First-principles data

* Ga₂O₃ with an amorphous structure, Ga atom (neighbours O at 1.90, 1.90, 1.95, 1.95 and 1.96 Å; nearest metal Ga at 2.97 Å; 3.22 Å from the defect) at interstitial H (charge +1; as a hydroxyl; nearest metals Ga at 2.5 Å, Ga at 2.5 Å, Ga at 2.7 Å, Ga at 2.9 Å and Ga at 3.1 Å): HSE06 ΔSCF on r2SCAN geometries (remark: not checked against measurements; a learned potential made the glass; without the cell's charged background, about 0.2 eV higher per unit of positive charge) Ga 2p core-level binding energy shift relative to the Ga average in the defect-free film 0.22 eV
* indium gallium oxide (amorphous, 1 In per 2 Ga), Ga atom (neighbours O at 1.81, 1.87, 1.92, 2.08 and 2.08 Å; nearest metal In at 3.06 Å; 2.73 Å from the defect) at interstitial H (charge +1; as a hydroxyl; nearest metals In at 2.5 Å, In at 2.5 Å, In at 2.7 Å, Ga at 2.7 Å and Ga at 2.7 Å): LAK ΔSCF on r2SCAN geometries (remark: not checked against measurements; a learned potential made the glass; without the cell's charged background, about 0.2 eV higher per unit of positive charge) Ga 2p core-level binding energy shift relative to the Ga average in the defect-free film 0.10 eV
* amorphous indium gallium zinc oxide with an atomic ratio of In:Ga:Zn = 2:3:1, Ga atom (neighbours O at 1.91, 1.94, 1.95 and 2.01 Å; H at 1.65 Å; nearest metal In at 2.87 Å; 1.65 Å from the defect) at an O vacancy with one H 2.0 Å away (charge -1; as H on metal; the missing O was bonded to 1 In and 2 Ga; the metals nearest to the vacant site are In at 1.5 Å, Ga at 2.0 Å, Ga at 2.6 Å, Zn at 3.3 Å and Ga at 3.4 Å): LAK ΔSCF on r2SCAN geometries (remark: not checked against measurements; a learned potential made the glass; it may ionize in a larger cell; metals trap two of the electrons, and in HSE06 such forms are almost never as stable as charge +1; without the cell's charged background, about 0.2 eV higher per unit of positive charge) Ga 2p core-level binding energy shift relative to the Ga average in the defect-free film -0.71 eV
* amorphous In-Ga oxide (In:Ga = 1:5), Ga atom (neighbours O at 1.79, 1.80, 1.85 and 1.95 Å; nearest metal Ga at 2.73 Å; 2.97 Å from the defect) at interstitial H (charge +1; as a hydroxyl; nearest metals Ga at 2.4 Å, In at 2.6 Å, Ga at 2.7 Å, Ga at 2.9 Å and Ga at 3.0 Å): LAK ΔSCF on r2SCAN geometries (remark: not checked against measurements; a learned potential made the glass; without the cell's charged background, about 0.2 eV higher per unit of positive charge) Ga 2p core-level binding energy shift relative to the Ga average in the defect-free film 0.00 eV
* Al₂O₃ layer on the (0001) surface of Al₀.₂₅Ga₀.₇₅N, Ga atom (bonded to 1 O at 1.93 Å and 3 N at 1.94 to 1.95 Å; bonded to the added O; 1.6 Å into the Al0.25Ga0.75N from the interface at the N face (000-1) of Al0.25Ga0.75N) at an N dangling bond (backed by three Ga) with O in place of the N (charge 0; 1.2 Å into the Al0.25Ga0.75N from the interface at the N face (000-1) of Al0.25Ga0.75N) in a stack: HSE06 ΔSCF (remark: atoms' shifts narrowly missed their lab check; one small model of the interface; the glass has partly ordered) defect-induced shift in the Ga 2p binding energy of the same atom 0.19 eV
* amorphous Ga-Zn oxide (Ga:Zn = 5:1), Ga atom (with a share of the trapped electrons; neighbours O at 1.86, 1.90 and 1.94 Å; nearest metal Ga at 2.46 Å; 1.56 Å from the defect) at an O vacancy (charge 0; the missing O was bonded to 3 Ga and 1 Zn; nearest metals Ga at 1.6 Å, Ga at 1.8 Å, Ga at 2.1 Å, Zn at 2.7 Å and Ga at 3.5 Å): r2SCAN ΔSCF (remark: not checked against measurements; a learned potential made the glass) Ga 2p core-level binding energy shift relative to the Ga average in the defect-free film -0.42 eV
* gallium zinc oxide (amorphous, 2 Ga per 1 Zn), Ga atom (with a share of the trapped electrons; neighbours O at 1.85, 1.86 and 1.86 Å; nearest metal Ga at 2.41 Å; 3.45 Å from the defect) at interstitial H (charge -1; as a hydroxyl; nearest metals Ga at 2.3 Å, Zn at 2.5 Å, Ga at 2.7 Å, Zn at 2.8 Å and Ga at 2.9 Å): HSE06 ΔSCF on r2SCAN geometries (remark: not checked against measurements; a learned potential made the glass; metals trap two of the electrons; without the cell's charged background, about 0.2 eV higher per unit of positive charge) Ga 2p core-level binding energy shift relative to the Ga average in the defect-free film -0.91 eV
* SiO₂/GaN (polar faces), Ga atom (bonded to 3 N at 1.85 to 1.87 Å; 0.0 Å from the defect's centre; 1.1 Å into the GaN from the interface at the Ga face (0001) of GaN) at a Ga dangling bond (backed by three N) (charge +1; 1.1 Å into the GaN from the interface at the Ga face (0001) of GaN) in a stack: PBEsol ΔSCF on HSE06 geometries (remark: atoms' shifts narrowly missed their lab check; one small model of the interface) defect-induced shift in the Ga 2p binding energy of the same atom 1.75 eV, initial-state contribution to the Ga 2p core-level shift relative to the same atom without the defect 1.79 eV, contribution of final-state screening to the gallium 2p XPS shift compared with the same atom without the defect -0.04 eV